First-principles data

When the etch step (*N)2(*NH)Si(CH3) + HF(g) + H2O(g) → (*N)2SiF(CH3)···*NH2 + H2O(g) (HF adding across the Si-N back bond (to *NH), with H2O as the proton's relay) on β-Si3N4(0001) with surface group densities of 6.0 nm⁻² for NH2 and 6.0 nm⁻² for NH (in-plane cell area of 1.50 nm²) is calculated with HSE06-D3(BJ)//r2SCAN+rVV10 with a ωB97M-V cluster correction (remark: r2SCAN+rVV10 missed its lab check on barriers), the barrier height relative to the separated reactants is 0.08 eV and the activation energy Ea of the reverse reaction from an intermediate is 0.46 eV.
We ran r2SCAN on r2SCAN+rVV10 geometries on the reaction Se-Se + HCl → Se-Cl + H-Se of one molecule with one Se-Se bond in non-crystalline As2Se3 (at one 2.35 Å bond picked for a low transition state and for a low product, with the attacked Se bonded to 1 Se and 1 As, and the leaving Se to 1 Se and 1 As at an angle of 92° to the bond) (remark: barely checked against measurements; a learned potential made the glass; probably about 0.2 eV too low, to judge by coupled cluster on molecules; the highest of 2 saddles) and found that its E(TS) − E(free molecule) − E(empty glass) is 0.97 eV and its reaction barrier measured from the molecule's most stable state beside the bond is 0.58 eV.
We ran r2SCAN on r2SCAN+rVV10 geometries on the reaction Si-O + H2 → Si-H + H-O of one molecule with one Si-O bond in amorphous SiO2 of low density (lowest found in a search over such bonds) (remark: barely checked against measurements; the glass is a bond-switching model; probably about 0.2 eV too low, to judge by coupled cluster on molecules) and found that its E(TS) − E(free molecule) − E(empty glass) is 2.06 eV.
We ran PBE0-D3(BJ) on r2SCAN+rVV10 geometries on the reaction Al-N + H2S → Al-SH + H-N of one molecule with one Al-N bond in non-crystalline AlN (minimum over the sampled bonds of this type) (remark: barely checked against measurements; a learned potential made the glass; probably about 0.2 eV too low, to judge by coupled cluster on molecules; the search is unsure in glasses with a metal; the molecule may have easier ways to react; the attacked bond doesn't fully break) and found that its E(TS) − E(free molecule) − E(empty glass) is 1.39 eV.
When the reaction Sn-O + H2 → Sn-H + H-O of one molecule with one Sn-O bond in non-crystalline ZnSnO3 (attack at Sn with 5 O nearest neighbors, breaking a typical 2 Å bond to O, which has 2 Sn and 1 Zn neighbors and bond angles of 126° and 132° with that bond) is calculated with rev-vdW-DF2 on r2SCAN+rVV10 geometries (remark: barely checked against measurements; a learned potential made the glass; probably about 0.2 eV too low, to judge by coupled cluster on molecules; the search is unsure in glasses with a metal; reducing the cations instead may be far more favourable; the attacked bond doesn't fully break), the E(TS) − E(free molecule) − E(empty glass) is 1.58 eV and the reaction barrier measured from the molecule's most stable state beside the bond is 1.07 eV.
We ran PBE0-D3(BJ) on r2SCAN+rVV10 geometries on the reaction Si-N + H2S → Si-SH + H-N of one molecule with one Si-N bond in a-SiOCN (11 at.% H, Si40O40N18C10H14 supercell) (mean of representative bonds, n = 3) (remark: barely checked against measurements; the glass is a bond-switching model; probably about 0.2 eV too low, to judge by coupled cluster on molecules; at some sites the attacked bond doesn't fully break) and found that its E(TS) − E(free molecule) − E(empty glass) is 2.04 eV and its reaction barrier measured from the molecule's most stable state beside the bond is 2.57 eV.
We ran rev-vdW-DF2 on r2SCAN+rVV10 geometries on the reaction In-O + NH3 → In-NH2 + H-O of one molecule with one In-O bond in non-crystalline InGaZnO4 (one typical site: 2.14 Å bond, attacked In with 6 O neighbors, leaving O with 1 Ga and 2 In neighbors, angles to the bond 120° and 131°) (remark: barely checked against measurements; a learned potential made the glass; other bonds change too; probably about 0.2 eV too low, to judge by coupled cluster on molecules; the search is unsure in glasses with a metal) and found that its E(TS) − E(free molecule) − E(empty glass) is 2.32 eV and its reaction barrier measured from the molecule's most stable state beside the bond is 0.41 eV.
When the reaction Ge-S + HBr → Ge-Br + H-S of one molecule with one Ge-S bond in non-crystalline GeS2 (single typical site: bond length 2.22 Å, Ge under attack with 4 S neighbors, departing S with 2 Ge neighbors and a bond angle of 106°) is calculated with PBE0-D3(BJ) on r2SCAN+rVV10 geometries (remark: barely checked against measurements; a learned potential made the glass; probably about 0.2 eV too low, to judge by coupled cluster on molecules; the highest of 2 saddles), the E(TS) − E(free molecule) − E(empty glass) is 0.69 eV and the reaction barrier measured from the molecule's most stable state beside the bond is 1.11 eV.
When the reaction Si-C + CH3OH → Si-OCH3 + H-C of one molecule with one Si-C bond in amorphous silicon oxycarbide with 9% C and no H (modelled as Si42C10O64) (at one 1.93 Å bond picked as typical, with the attacked Si bonded to 2 O and 2 C, and the leaving C to 4 Si at angles of 109°, 113° and 117° to the bond) is calculated with rev-vdW-DF2 on r2SCAN+rVV10 geometries (remark: barely checked against measurements; the glass is a bond-switching model; probably about 0.2 eV too low, to judge by coupled cluster on molecules), the E(TS) − E(free molecule) − E(empty glass) is 3.27 eV.
We ran r2SCAN+rVV10 on the reaction Si-O + HF → Si-F + H-O of one molecule with one Si-O bond in non-crystalline Na2Si2O5 (for cleavage of an individual 1.57 Å Si–O bond chosen for a low-lying transition state, target Si bearing 4 O, departing O shared by 1 Si and 3 Na at 94°, 99° and 127° to that bond) (remark: barely checked against measurements; a learned potential made the glass; other bonds change too; probably about 0.2 eV too low, to judge by coupled cluster on molecules; the search is unsure in glasses with a metal; the attacked bond doesn't fully break; a higher saddle may lie on the way) and found that its E(TS) − E(free molecule) − E(empty glass) is -0.78 eV.
When the reaction Si-O + HCl → Si-Cl + H-O of one molecule with one Si-O bond in amorphous SiO_x (x = 1.75) in a supercell of composition Si40O70 (mean of representative bonds, n = 3) is calculated with PBE0-D3(BJ) on r2SCAN+rVV10 geometries (remark: barely checked against measurements; the glass is a bond-switching model; probably about 0.2 eV too low, to judge by coupled cluster on molecules), the E(TS) − E(free molecule) − E(empty glass) is 1.78 eV and the reaction barrier measured from the molecule's most stable state beside the bond is 1.63 eV.
When the reaction Si-F + H2S → Si-SH + HF of one molecule with one Si-F bond in FSG (SiOF) with 7 at.% F (modeled as Si36F8O68) (one typical 1.58 Å bond, first coordination shell of the target Si: 1 × F at 1.58 Å and 3 × O at 1.60, 1.60, 1.62 Å, leaving F 1-fold coordinated by Si) is calculated with rev-vdW-DF2 on r2SCAN+rVV10 geometries (remark: barely checked against measurements; the glass is a bond-switching model; probably about 0.2 eV too low, to judge by coupled cluster on molecules), the E(TS) − E(free molecule) − E(empty glass) is 1.61 eV and the reaction barrier measured from the molecule's most stable state beside the bond is 2.06 eV.
We ran rev-vdW-DF2 on r2SCAN+rVV10 geometries on the reaction Ga-O + H2 → Ga-H + H-O of one molecule with one Ga-O bond in non-crystalline Ga2O3 (a single typical 1.92 Å bond between the attacked Ga (bound to 5 O) and the leaving O (bound to 3 Ga, angles to the bond 113° and 115°)) (remark: barely checked against measurements; a learned potential made the glass; probably about 0.2 eV too low, to judge by coupled cluster on molecules; the search is unsure in glasses with a metal; reducing the cations instead may be far more favourable; a higher saddle may lie on the way) and found that its E(TS) − E(free molecule) − E(empty glass) is 2.24 eV and its reaction barrier measured from the molecule's most stable state beside the bond is 1.52 eV.
We ran PBE0-D3(BJ) on r2SCAN+rVV10 geometries on the reaction Si-O + CH3OH → Si-OCH3 + H-O of one molecule with one Si-O bond in borophosphosilicate glass with a 3:2:14 molar ratio of boron to phosphorus to silicon (model composition Si28B6P4O75) (mean of representative bonds, n = 3) (remark: barely checked against measurements; the glass is a bond-switching model; probably about 0.2 eV too low, to judge by coupled cluster on molecules; at some sites a higher saddle may lie on the way) and found that its E(TS) − E(free molecule) − E(empty glass) is 1.76 eV and its reaction barrier measured from the molecule's most stable state beside the bond is 1.57 eV.
We ran rev-vdW-DF2 on r2SCAN+rVV10 geometries on the reaction Y-O + NH3 → Y-NH2 + H-O of one molecule with one Y-O bond in amorphous Y2O3 (lowest found in a search over such bonds) (remark: barely checked against measurements; a learned potential made the glass; probably about 0.2 eV too low, to judge by coupled cluster on molecules; the search is unsure in glasses with a metal; the attacked bond doesn't fully break) and found that its E(TS) − E(free molecule) − E(empty glass) is -0.03 eV.
We ran r2SCAN+rVV10 on the reaction Si-H + CH3OH → Si-OCH3 + H2 of one molecule with one Si-H bond in a-SiC:H with 42 at.% H (modeled as Si40C44H60) (mean of representative bonds, n = 3) (remark: barely checked against measurements; the glass is a bond-switching model; probably about 0.2 eV too low, to judge by coupled cluster on molecules) and found that its E(TS) − E(free molecule) − E(empty glass) is 2.49 eV and its reaction barrier measured from the molecule's most stable state beside the bond is 2.30 eV.